Simulation summary

When the reaction Ga* + SnCl4(g) → [1 Sn in Ga's place, with 1 Cl adsorbed]* + GaCl3(g) at a top Ga atom (originally bonded to 3 O) on clean β-Ga$_{2}$O$_{3}$(010) surface (1.37 nm² surface cell) is calculated with RPBE//r²SCAN+rVV10 (remark: not checked against measurements; the surface is metastable, as it has a lower form), the ΔE of the conversion reaction is -0.28 eV.
We ran ωB97M-V//r²SCAN+rVV10 on the reaction Hf* + 2 BF3(g) → [2 B in Hf's place, with 2 F adsorbed]* + HfF4(g) at a top Hf atom (originally bonded to 5 O) on bare amorphous HfO$_{2}$ surface (1.19 nm² surface cell) (remark: not checked against measurements; one patch of a glass that a learned potential made) and found that its ΔE of the conversion reaction is -2.39 eV.